DFT results

Within r2SCAN, C at the coincidence interface of Rh(111) with TiN(001) (most stable site, one solute atom per 1.00 nm², matched at 16:11 surface cells, rotated by 4.3°, TiN strained by 2.4% and -0.8%) (remark: an idealized interface, with no sites tried inside the TiN) is found to have a distance from the C solute to the nearest N atom of 1.35 Å, a Bader charge of the C solute of 0.02 e and a Voronoi atomic volume of segregated C of 8.2 Å^3.